At the r²SCAN+rVV10 level, nickel in an interstitial position (Niᵢ) in InSb (indium antimonide) (remark: a lower state may be missing) shows a unpaired electrons (charge +1) of 1, a unpaired electrons (charge 0) of 0.0 and a local moment on the Ni atom (charge +1, in its PAW sphere) of 0.52 μB.
At the r²SCAN+rVV10 level, Nb on Bi's site in rhombohedral Bi2Te3 [R-3m] (remark: the spin is unsure) shows a unpaired electrons (charge +2) of 0.0, a unpaired electrons (charge +1) of 1, a unpaired electrons (charge 0) of 2, a unpaired electrons (charge -1) of 3, a local moment on the Nb atom (charge +1, in its PAW sphere) of 0.85 μB and a local moment on the Nb atom (charge 0, in its PAW sphere) of 1.40 μB.
According to r2SCAN, Mo on Al's site in InAlP2 [P-4m2] (remark: the spin is unsure) has a unpaired electrons (charge +1) of 2, a unpaired electrons (charge -1) of 0.0 and a local moment on the Mo atom (charge +1, in its PAW sphere) of 1.56 μB.
According to r2SCAN, substitutional boron on the arsenic site (BAs) in cubic InAl₃As₄ [P4̄3m] (chemically ordered alloy) (remark: the spin is unsure) has a unpaired electrons (charge -1) of 1, a unpaired electrons (charge -2) of 0.0 and a local moment on the B atom (charge -1, in its PAW sphere) of 0.19 μB.
According to r2SCAN, tungsten in an interstitial position (Wᵢ) in cubic Ga₃AlP₄ [P4̄3m] (chemically ordered alloy) (remark: the spin is unsure; a lower state may be missing) has a unpaired electrons (charge +3) of 3, a unpaired electrons (charge +2) of 2, a unpaired electrons (charge +1) of 1, a unpaired electrons (charge 0) of 0.0, a local moment on the W atom (charge +3, in its PAW sphere) of 1.95 μB and a local moment on the W atom (charge +2, in its PAW sphere) of 1.28 μB.
At the r2SCAN level, substitutional niobium on the boron site (NbB) in cubic boron nitride (remark: the spin is unsure) shows a unpaired electrons (charge +2) of 0.0, a unpaired electrons (charge +1) of 1, a unpaired electrons (charge 0) of 2, a local moment on the Nb atom (charge +1, in its PAW sphere) of 0.77 μB and a local moment on the Nb atom (charge 0, in its PAW sphere) of 1.49 μB.
At the r2SCAN level, K on Y's site in rhombohedral YOF [R-3m] (remark: the spin is unsure) shows a unpaired electrons (charge +2) of 2, a unpaired electrons (charge +1) of 1, a unpaired electrons (charge -1) of 1, a unpaired electrons (charge -2) of 0.0, a local moment on the K atom (charge +2, in its PAW sphere) of 0.01 μB and a local moment on the K atom (charge +1, in its PAW sphere) of 0.00 μB.
At the r2SCAN level, substitutional scandium on the silicon site (ScSi) in quartz (silica) [P3₂21] shows a unpaired electrons (charge +3) of 0.0.
According to r2SCAN, Ag on Te's site in α-TeO2 [P41212] (remark: the spin is unsure) has a unpaired electrons (charge +1) of 0.0, a unpaired electrons (charge -1) of 0.0, a unpaired electrons (charge -2) of 1, a unpaired electrons (charge -3) of 0.0 and a local moment on the Ag atom (charge -2, in its PAW sphere) of 0.42 μB.
According to r2SCAN, substitutional palladium on the aluminum site (PdAl) in cubic Al₈SbAs₇ [F4̄3m] (ordered alloy, 16e site, first shell of 3 As and 1 Sb atoms, mean neighbour distance 2.49 Å) (remark: the spin is unsure; a lower state may be missing) has a unpaired electrons (charge 0) of 1 and a local moment on the Pd atom (charge 0, in its PAW sphere) of 0.27 μB.
According to r2SCAN, substitutional iron on the tantalum site (FeTa) in ferroelectric lithium tantalate [R3c] has a unpaired electrons (charge -3) of 4, a local moment on the Fe atom (charge +5, in its PAW sphere) of 1.76 μB, a local moment on the Fe atom (charge +4, in its PAW sphere) of 2.00 μB, a local moment on the Fe atom (charge +2, in its PAW sphere) of 2.27 μB, a local moment on the Fe atom (charge +1, in its PAW sphere) of 2.29 μB and a local moment on the Fe atom (charge 0, in its PAW sphere) of 2.43 μB.
At the r2SCAN level, cobalt in an interstitial position (Coᵢ) in α-calcium fluoride (remark: a lower state may be missing) shows a unpaired electrons (charge +3) of 4, a unpaired electrons (charge +2) of 3, a unpaired electrons (charge +1) of 2, a unpaired electrons (charge 0) of 3, a unpaired electrons (charge -1) of 2 and a unpaired electrons (charge -2) of 1.
According to r2SCAN, substitutional niobium on the yttrium site (NbY) in yttrium aluminum garnet (YAG) (remark: the spin is unsure) has a unpaired electrons (charge +2) of 0.0, a unpaired electrons (charge +1) of 1, a unpaired electrons (charge 0) of 2, a unpaired electrons (charge -1) of 1, a local moment on the Nb atom (charge +1, in its PAW sphere) of 0.79 μB and a local moment on the Nb atom (charge 0, in its PAW sphere) of 1.51 μB.
At the r2SCAN level, interstitial As in MgZn3Se4 [P-43m] (an ordered alloy) (remark: the spin is unsure; a lower state may be missing; the guest may have taken a host atom's site) shows a unpaired electrons (charge +3) of 0.0.
According to r2SCAN, substitutional carbon on the aluminum site (CAl) in cubic Ga₇AlAs₈ [F4̄3m] (chemically ordered alloy) has a unpaired electrons (charge +1) of 0.0, a unpaired electrons (charge 0) of 1, a unpaired electrons (charge -1) of 0.0 and a local moment on the C atom (charge 0, in its PAW sphere) of 0.13 μB.
According to r2SCAN, substitutional iridium on the hafnium site (IrHf) in polar orthorhombic hafnium oxide [Pca2₁] (remark: the spin is unsure) has a unpaired electrons (charge -5) of 0.0.
According to r2SCAN, manganese on the cerium site in ceria (cerium dioxide) [Fm-3m] has a unpaired electrons (charge +3) of 0.0, a unpaired electrons (charge +2) of 1, a unpaired electrons (charge +1) of 2, a unpaired electrons (charge -1) of 4, a local moment on the Mn atom (charge +2, in its PAW sphere) of 0.95 μB and a local moment on the Mn atom (charge +1, in its PAW sphere) of 1.76 μB.
According to r²SCAN+rVV10, substitutional nickel on the bismuth site (NiBi) in rhombohedral bismuth selenide [R3̄m] has a unpaired electrons (charge -1) of 2 and a local moment on the Ni atom (charge -1, in its PAW sphere) of 1.39 μB.
According to r²SCAN+rVV10, substitutional bismuth on the tellurium site (BiTe) in CdTe (cadmium telluride) (remark: the spin is unsure) has a unpaired electrons (charge 0) of 1 and a unpaired electrons (charge -1) of 0.0.
At the r2SCAN level, substitutional platinum on the niobium site (PtNb) in B-niobium pentoxide [C2/c] (remark: a lower state may be missing; the spin is unsure) shows a unpaired electrons (charge -2) of 1, a unpaired electrons (charge -3) of 0.0 and a local moment on the Pt atom (charge -2, in its PAW sphere) of 0.41 μB.
According to r2SCAN, substitutional tungsten on the zirconium site (WZr) in HfZrO₄ (HZO) [Cmmm] (remark: the spin is unsure) has a unpaired electrons (charge -3) of 1.
At the r2SCAN level, manganese in an interstitial position (Mnᵢ) in tetragonal perovskite barium titanate (remark: the perfect host is probably unstable at 0 K; a lower state may be missing) shows a unpaired electrons (charge +3) of 4, a unpaired electrons (charge +2) of 3, a local moment on the Mn atom (charge +3, in its PAW sphere) of 3.46 μB and a local moment on the Mn atom (charge +2, in its PAW sphere) of 2.75 μB.
At the r2SCAN level, interstitial N in B-Ta2O5 [C2/c] (remark: the spin is unsure; a lower state may be missing) shows a unpaired electrons (charge +5) of 0.0.
At the r2SCAN level, Bi on Al's site in GaAl3P4 [P-43m] (an ordered alloy) shows a unpaired electrons (charge +2) of 0.0, a unpaired electrons (charge +1) of 1, a unpaired electrons (charge 0) of 0.0 and a local moment on the Bi atom (charge +1, in its PAW sphere) of 0.00 μB.
According to r2SCAN, silver in an interstitial position (Agᵢ) in monoclinic B₄C (boron carbide) [Cm] (remark: the spin is unsure; a lower state may be missing; the guest may have taken a host atom's site) has a unpaired electrons (charge -2) of 1, a unpaired electrons (charge -3) of 0.0 and a local moment on the Ag atom (charge -2, in its PAW sphere) of 0.16 μB.
At the r2SCAN level, gold in an interstitial position (Auᵢ) in zincblende boron phosphide (remark: the spin is unsure; a lower state may be missing) shows a unpaired electrons (charge +1) of 0.0, a unpaired electrons (charge 0) of 1, a unpaired electrons (charge -1) of 0.0 and a local moment on the Au atom (charge 0, in its PAW sphere) of 0.05 μB.
At the r²SCAN+rVV10 level, substitutional palladium on the germanium site (PdGe) in α-germanium selenide (remark: the spin is unsure) shows a unpaired electrons (charge 0) of 0.0, a unpaired electrons (charge -1) of 1, a unpaired electrons (charge -2) of 0.0 and a local moment on the Pd atom (charge -1, in its PAW sphere) of 0.35 μB.
According to r2SCAN, substitutional lead on the magnesium site (PbMg) in magnesium aluminate spinel [Fd3̄m] has a unpaired electrons (charge +2) of 0.0, a unpaired electrons (charge +1) of 1, a unpaired electrons (charge 0) of 0.0 and a local moment on the Pb atom (charge +1, in its PAW sphere) of 0.22 μB.
According to r2SCAN, interstitial Pd in wurtzite BeO [P63mc] (remark: the spin is unsure; a lower state may be missing) has a unpaired electrons (charge +4) of 0.0, a unpaired electrons (charge +3) of 1, a unpaired electrons (charge +2) of 0.0, a unpaired electrons (charge +1) of 1, a unpaired electrons (charge 0) of 0.0 and a unpaired electrons (charge -2) of 0.0.
According to r2SCAN, substitutional cerium on the aluminum site (CeAl) in monoclinic YAl₃N₄ [Cm] (ordered alloy, Wyckoff position 2a, coordinated by 4 N at an average distance of 1.96 Å) (remark: the spin is unsure) has a unpaired electrons (charge +1) of 0.0, a unpaired electrons (charge 0) of 1, a unpaired electrons (charge -1) of 2, a local moment on the Ce atom (charge 0, in its PAW sphere) of 0.86 μB and a local moment on the Ce atom (charge -1, in its PAW sphere) of 1.17 μB.
At the r2SCAN level, substitutional platinum on the lanthanum site (PtLa) in hexagonal lanthanum oxide [P3̄m1] (remark: the spin is unsure) shows a unpaired electrons (charge +6) of 3, a unpaired electrons (charge +5) of 2, a unpaired electrons (charge +4) of 1, a unpaired electrons (charge +2) of 1, a unpaired electrons (charge +1) of 0.0 and a unpaired electrons (charge -1) of 0.0.
According to r²SCAN+rVV10, substitutional aluminum on the magnesium site (AlMg) in cubic Mg₃CdTe₄ [P4̄3m] (chemically ordered alloy) has a unpaired electrons (charge +1) of 0.0, a unpaired electrons (charge 0) of 1 and a unpaired electrons (charge -1) of 0.0.